Computed values

Formula	Symmetry	Case	Method	Remark	Result	measured
β-trisilicon tetranitride	-	-1% strain applied along the [0001] axis	DFT (LDA)	-	theoretical electronic band gap 4.31 eV	unstrained Si3N4 (amorphous): band gap 5.0 eV (stoichiometric)
TiSnS$_4$ (titanium tin sulfide)	I$\bar{4}$, tetragonal	+1.5% strain applied along the [001] axis	DFT (LDA)	-	total energy per atom referenced to zero strain 0.424 meV/atom; σ$_{uniaxial}$ (tensile > 0) 0.394 GPa	-
AgCrS2	R3m	-2% biaxial strain in the (0001) plane	DFT-PBEsol	-	lowest ω$_{opt}$(Γ) (< 0 if imaginary) 42.54 1/cm	-
SnSi$_2$Ge$_3$	Imm2, orthorhombic	-2.4% (001) biaxial strain	DFT-PBEsol	-	theoretical electronic band gap 0.00 eV	-
WMoS$_2$Te$_2$	-	two-dimensional crystal, ε$_{biax}$ = +3% in plane	DFT-r2SCAN	-	hole eff. mass (directional harmonic avg.) 3.274 m0; total energy per atom referenced to zero strain 22.32 meV/atom; mean in-plane 2D stress (positive = tensile) 3.539 N/m	-
ScAlBN$_3$	Cmcm, orthorhombic	-	rev-vdW-DF2	-	mass per unit volume 3.490 g/cm^3; avg. NN distance r$_{NN}$ 1.716 angstrom; a-axis lattice constant 2.993 angstrom; unit-cell edge length b 16.97 angstrom; lattice parameter c 4.676 angstrom; mean bond length between the Sc site and its 3 nearest neighbours 2.024 angstrom	-
ZnSnO3	R3c	-3.6% biaxial strain in the (0001) plane	DFT-PBE	-	hole eff. mass (directional harmonic avg.) 1.613 m0; total energy per atom referenced to zero strain 32.79 meV/atom; direction-averaged in-plane stress σ$_{ip}$ (positive for tension) -12.47 GPa	-
Ba$_4$AlFeNb$_2$O$_{12}$	Amm2, orthorhombic	+1.5% strain applied along the [010] axis	DFT-PBE	-	a-axis lattice constant 8.193 angstrom; unit-cell edge length b 8.203 angstrom; lattice parameter c 8.119 angstrom; mass per unit volume 6.147 g/cm^3; avg. NN distance r$_{NN}$ 2.127 angstrom; shortest Ba–neighbor distance in the first coordination shell 2.743 angstrom	-
FeAg	P4/mmm	-	DFT-PBE	-	average DOS within approximately ±0.2 eV of the Fermi level 0.979 states/eV per atom; average band velocity magnitude at E$_F$ 3.668 10⁵ m/s; spin polarization ratio near the Fermi energy -70.55 %; Hill-averaged shear modulus G$_H$ 44.04 GPa; Young's modulus E in the Hill approximation 117.8 GPa; elastic stiffness constant C$_{11}$ 208.9 GPa	-
Cs$_2$PbO$_3$ (cesium lead oxide)	Cmc2$_1$, orthorhombic	at 4 GPa	PBEsol+D3	-	theoretical E$_g$ (direct) 1.835 eV	-
collapsed tetragonal LaFe$_2$As$_2$	I4/mmm, tetragonal	-	LAK	doubtful: it includes the strain energy of another functional's geometry	ΔH$_f$ -0.24 eV atom⁻¹	-
CdHgSTe	Pmm2, orthorhombic	under biaxial strain of +1% in the (001) plane, other dimensions fixed	DFT-PBE	-	avg. NN distance r$_{NN}$ 2.719 angstrom; shortest S–neighbor distance in the first coordination shell 2.620 angstrom; d$_{max}$ from S to its first coordination shell 2.670 angstrom	-